Calculated properties

DFT-HSE06 gives WP2 (Cmc21) (+4.5% shear strain between [001] and [100]) a near-Fermi-level density of states (DOS, window half-width ≈ 0.2 eV) of 0.120 states/eV per atom. DFT-PBEsol gives MnCoNbSi2 (I-4m2) (remark: not the ground state) a near-Fermi-level density of states (DOS, window half-width ≈ 0.2 eV) of 0.913 states/eV per atom, a spin polarization near the Fermi level of -52.07 %, a largest on-site spin moment of 1.707 Bohr magnetons, a spin-orbit-induced magnetic anisotropy energy (positive for an easy axis) of 0.022 meV/atom, a K_u of 0.275 MJ/m³ and a M_orb for the most magnetic atomic species of 0.024 Bohr magnetons. DFT-PBEsol gives Ti3CrB4 (R-3m) a near-Fermi-level density of states (DOS, window half-width ≈ 0.2 eV) of 0.405 states/eV per atom. DFT-r2SCAN predicts that FeNi2Ga (P4/mmm) has a near-Fermi-level density of states (DOS, window half-width ≈ 0.2 eV) of 0.494 states/eV per atom, an average Fermi velocity of 4.010 10⁵ m/s, a spin polarization near the Fermi level of -27.99 % and a largest on-site spin moment of 2.983 Bohr magnetons. AM05 gives CdIn7 (Fm-3m) (remark: doubtful) a near-Fermi-level density of states (DOS, window half-width ≈ 0.2 eV) of 0.365 states/eV per atom. DFT-HSE06 predicts that HgGa6Al (P4/mmm) (at 10 GPa) (remark: doubtful) has a near-Fermi-level density of states (DOS, window half-width ≈ 0.2 eV) of 0.307 states/eV per atom. LAK gives ZrNbO4 (R-3m) (+2% uniaxial strain along [0001], other dimensions held) a near-Fermi-level density of states (DOS, window half-width ≈ 0.2 eV) of 1.086 states/eV per atom. DFT-r2SCAN predicts that Mn3Ge (Pm-3m) (-1.5% uniaxial strain along [001]) has a near-Fermi-level density of states (DOS, window half-width ≈ 0.2 eV) of 0.630 states/eV per atom, an average Fermi velocity of 2.558 10⁵ m/s, a spin polarization near the Fermi level of -33.22 % and a largest on-site spin moment of 3.070 Bohr magnetons. In experiments on unstrained Mn3Ge (D0_19, P63/mmc), the ordered moment is 2.4 μB (for Mn, 77 K, composition Mn3.4Ge). DFT-r2SCAN predicts that TaMoNiGa5 (Pmm2) has a near-Fermi-level density of states (DOS, window half-width ≈ 0.2 eV) of 0.459 states/eV per atom. SCAN gives In2Au2Sn (P3m1) (remark: doubtful) a near-Fermi-level density of states (DOS, window half-width ≈ 0.2 eV) of 0.426 states/eV per atom. DFT (LDA) gives BaAu2Si (P6_3/mmc) (on the lattice of BaNi2Si) a near-Fermi-level density of states (DOS, window half-width ≈ 0.2 eV) of 0.422 states/eV per atom. DFT-HSE06 gives Ag3InSn3Bi (Pmm2) (at 4.5 GPa) a near-Fermi-level density of states (DOS, window half-width ≈ 0.2 eV) of 0.261 states/eV per atom. rev-vdW-DF2 gives PdHF6 (C2/m) (-1.5% biaxial strain in the (001) plane) (remark: doubtful: the average over energy may be far from the value at the Fermi level itself, and can even change the other way) a near-Fermi-level density of states (DOS, window half-width ≈ 0.2 eV) of 0.774 states/eV per atom. DFT-PBEsol gives Zr6CrSb2 (P-62m) a near-Fermi-level density of states (DOS, window half-width ≈ 0.2 eV) of 0.895 states/eV per atom, a Hill shear modulus of 50.92 GPa, an E_VRH of 133.8 GPa, an elastic stiffness constant C11 of 183.1 GPa, an elastic stiffness constant C12 of 110.5 GPa and an elastic stiffness constant C13 of 82.89 GPa. DFT-r2SCAN predicts that Nb3CoNi2Si3 (P3m1) (+1% biaxial strain in the (0001) plane) (remark: doubtful: the average over energy may be far from the value at the Fermi level itself, and can even change the other way) has a near-Fermi-level density of states (DOS, window half-width ≈ 0.2 eV) of 0.471 states/eV per atom. vdW-DF3-opt2 gives nickel ditelluride (NiTe2) (R-3m) a near-Fermi-level density of states (DOS, window half-width ≈ 0.2 eV) of 0.641 states/eV per atom and an average Fermi velocity of 4.607 10⁵ m/s.